Computed values

* slab model of the orthorhombic Pca21 HfO2 (001) surface (free-standing, 6 cation layers), polar axis c, each side gains 1 HF for every 26 Å² cell, face names follow the film's polarization when cut: HSE06 on r2SCAN+rVV10 geometries (remark: not checked against measurements; the film left that phase as it relaxed, and what it became depends on the search; sensitive to the arrangement of H; the k-mesh can miss a band edge) surface ionization energy at the positive end of the polarization 8.11 eV, ionization energy of the negative polar surface 7.00 eV, χ (P⁺ surface) 2.68 eV, electron affinity χ of the negatively poled surface 1.57 eV, theoretical energy band gap (counting any surface states) 5.43 eV
* unsupported 5-cation-layer Hf0.5Zr0.5O2 (101) slab cleaved from the tetragonal P42/nmc phase, 3.6 x 3.6 x 5.2 Å reference cell for hkl, interleaved Hf and Zr planes, top and bottom surfaces each with 3 NH3 adsorbed per 45 Å² cell: r2SCAN+rVV10 (remark: not checked against measurements; it may have no barrier to the lower form; some molecules are loosely bound and turn easily; sensitive to the arrangement of H; only metastable; the k-mesh can miss a band edge) ionization potential (IP) at the face with the higher vacuum level 4.95 eV, IP (surface with the lower vacuum level) 4.58 eV, higher-vacuum-level-side electron affinity 1.04 eV, depth of the conduction band minimum below the lower of the two surface vacuum levels 0.67 eV, theoretical energy band gap (counting any surface states) 3.91 eV
* vacuum-separated ZrO2 (111) slab containing 3 cation layers and constructed from the monoclinic structure (space group P21/c), after in-plane lattice relaxation, areas referred to the as-cut slab, bare surfaces: one-shot HSE06 on r2SCAN+rVV10 orbitals and geometries (remark: this method missed its lab check; the k-mesh can miss a band edge) ionisation energy I from bulk E_v (mean of top and bottom faces) 7.97 eV
* slab model of the orthorhombic Pca21 Hf0.5Zr0.5O2 (001) surface (free-standing, 6 cation layers), polar axis c, Hf and Zr in alternate planes, 1×2 cell, with 2 × (OH⁻ added on the positive face and H⁺ added on the negative face), doped with 2 La for Hf and 1 O vacancy per 53 Å² cell, dopants in the outermost cation layer at the polarization's positive face: r2SCAN+rVV10 (remark: not checked against measurements; includes a lasting rearrangement of the host; sensitive to the arrangement of H; the k-mesh can miss a band edge) surface ionization energy at the positive end of the polarization 6.05 eV, ionization energy of the negative polar surface 5.43 eV, χ (P⁺ surface) 2.30 eV, electron affinity χ of the negatively poled surface 1.68 eV, theoretical energy band gap (counting any surface states) 3.75 eV